First-principles data

Formula & Space group & Theory & Density of states within about 0.2 eV of the Fermi level [states/eV per atom] \\
\hline
hexagonal LuCuGe & P6$_3$/mmc, hexagonal & DFT (PBEsol) & 0.302 \\